{"formula": "Ga₃HgIr₄", "sg": "P4/mmm", "case": "at the lattice parameters of Ir₄ZnGa₃", "xc": "DFT-LDA", "computed energy band gap [eV]": 0.0}
{"formula": "CoCaSb₂", "sg": "P4/nmm", "case": "at a pressure of 8 GPa", "xc": "HSE06 hybrid DFT", "computed energy band gap [eV]": 0.0}
{"formula": "AgUP₂", "sg": "I4/mmm", "xc": "DFT (PBEsol)", "computed energy band gap [eV]": 0.0}
{"formula": "ZnMgCd₆S₆Se₂", "sg": "Fmm2", "case": "(010) in-plane biaxial strain of +3.6%", "xc": "M06-SX", "computed energy band gap [eV]": 1.8}
{"formula": "TiSiC₂", "sg": "R3m", "case": "R3m-ordered, unlike-pair fraction 25%", "xc": "HSE06 hybrid DFT", "computed energy band gap [eV]": 1.7}
{"formula": "InLuO₃", "sg": "Cmc2₁", "xc": "r2SCAN+D3(BJ)", "computed energy band gap [eV]": 1.8}
{"formula": "ScIrPdB2", "sg": "I-4m2", "case": "on the lattice of ScIrCoB2", "xc": "DFT (PBEsol)", "computed energy band gap [eV]": 0.0}
{"formula": "PtSrF₆", "sg": "Fm3̄m", "case": "(001) in-plane biaxial strain of +3%", "xc": "DFT (PBEsol)", "computed energy band gap [eV]": 2.5}
{"formula": "C₁₄H₂₂CuN₄", "sg": "P1̄", "case": "at a pressure of 0.5 GPa", "xc": "HSE06+D3(BJ)", "remark": "doubtful: the cell isn't fully relaxed", "computed energy band gap [eV]": 3.2}
{"formula": "Fe2IrRh3Pt3", "sg": "Cm", "case": "+1.5% biaxial strain in the (010) plane", "xc": "HSE06 hybrid DFT", "remark": "not the ground state", "computed energy band gap [eV]": 0.0}
{"formula": "β-V₂Mg₂O₇", "case": "+0.5% [010] uniaxial strain", "xc": "DFT-LDA", "computed energy band gap [eV]": 2.9}
{"formula": "CoPd₃", "sg": "P6₃/mmc", "case": "(0001) in-plane biaxial strain of +0.75%", "xc": "r2SCAN meta-GGA", "computed energy band gap [eV]": 0.0}